Calculated properties

[r²SCAN] NbNi7 intermetallic [Fm-3m, No. 225] (remark: doubtful): density of states within about 0.2 eV of the Fermi energy = 0.915 states/eV per atom, near-EF spin polarization = -70.31 %, largest local magnetic moment (spin contribution) = 0.959 Bohr magnetons